Simulation summary

Task: estimate the ωB97M-V//ωB97X-D3(BJ) result for the gas-phase dissociation InMeF(dmp)⁻ (rearranged) → InMeF⁻ + dmp (dmp: 3-dimethylaminopropyl) (remark: not checked against measurements; the ion is at best metastable; a dipole-bound anion wouldn't show in this basis).
Answer: dissociation energy at 0 K 1.33 eV

Q: What does ωB97M-V//ωB97X-D3(BJ) give for the gas-phase dissociation of the weakly bound complex GaH$_2$(NH$_3$)⁻ into GaH(NH$_3$) and H⁻ (remark: not checked against measurements)?
A: The dissociation energy at 0 K is 1.92 eV.

Task: estimate the ωB97M-V//ωB97X-D3(BJ) result for the gas-phase dissociation Co(CO)2(NO)(N2)⁺ → Co(CO)2(NO)⁺ + N2 (remark: not checked against measurements; spin-contaminated).
Answer: dissociation energy at 0 K 0.44 eV

Q: What does ωB97M-V//ωB97X-D3(BJ) give for the gas-phase dissociation SiH3(OPh)⁻ → SiH3⁻ + OPh (remark: not checked against measurements; the ion is at best metastable)?
A: The dissociation energy at 0 K is 1.75 eV.

Q: What does ωB97M-V//ωB97X-D3(BJ) give for the gas-phase dissociation ReMe⁺ → Re + CH3⁺ (remark: not checked against measurements)?
A: The dissociation energy at 0 K is 4.48 eV.

Q: What does ωB97M-V//ωB97X-D3(BJ) give for H atom loss from gas-phase AsH(SiH$_3$)⁻ to give As(SiH$_3$)⁻ (remark: not checked against measurements)?
A: The dissociation energy at 0 K is 3.07 eV.

Task: estimate the ωB97M-V//ωB97X-D3(BJ) result for the gas-phase dissociation Ge(OEt)2⁺ (rearranged) → Ge(OEt) + OEt⁺ (rearranged) (remark: not checked against measurements).
Answer: dissociation energy at 0 K 1.61 eV

Task: estimate the ωB97M-V//ωB97X-D3(BJ) result for the gas-phase fragmentation of HfCl(NH$_3$)⁺ to Cl⁺ and neutral Hf(NH$_3$) (remark: not checked against measurements; spin-contaminated).
Answer: dissociation energy at 0 K 12.80 eV

Q: What does ωB97M-V//ωB97X-D3(BJ) give for F atom loss from gas-phase FeOF⁻ to give FeO⁻ (remark: not checked against measurements; unsure, as CCSD(T) disagrees; spin-contaminated)?
A: The dissociation energy at 0 K is 5.87 eV.

Task: estimate the ωB97M-V//ωB97X-D3(BJ) result for Br atom loss from gas-phase SeOBr$_2$⁻ to give SeOBr⁻ (remark: not checked against measurements; a ground state's spin is unsure).
Answer: dissociation energy at 0 K 2.24 eV

Q: What does ωB97M-V//ωB97X-D3(BJ) give for the gas-phase dissociation NH2Cl⁺ → NH2⁺ + Cl (remark: not checked against measurements)?
A: The dissociation energy at 0 K is 4.20 eV.

Task: estimate the ωB97M-V//ωB97X-D3(BJ) result for the fragmentation of gaseous InF$_3$⁺ to InF$_2$⁺ and a neutral F atom (remark: not checked against measurements).
Answer: dissociation energy at 0 K 0.41 eV